Computed values

1. Ga4GeSe4Sn3 (Cm): DFT (LDA) (remark: doubtful: it includes the strain energy of another functional's geometry) energy of mixing from GaGeSe and GaSnSe in the R-3m structure 5.632 meV/atom